crystal & symmetry & system & method & result \\
\hline
Sr3NiAg & C2/m & - & r²SCAN & ΔE$_{f}$ -0.09 eV atom⁻¹ \\
Ti-V-Mo compound TiV$_{2}$Mo & - & (110)-oriented slab, approximately 9 Å thick, with Ta on the outermost Ti sites & HSE06 & work function Φ 4.89 eV \\